crystal; space group; system; theory; lowest photon energy hν with α ≥ 10 μm⁻¹ [eV]; reflectance (589 nm) [%]; refractive index at 589 nm; imaginary refractive index (589 nm); refractive index at 193 nm; imaginary refractive index (193 nm)
Be₈CoIrAl₂; P4̄m2; 2/2 superlattice; M08-SO; 3.423; 33.41; 3.740; 0.000; 3.496; 2.601
NaLiSc2S4; P3m1; 3 + 3 superlattice; DFT-HSE06; 3.678; 18.53; 2.511; 0.000; 2.234; 1.743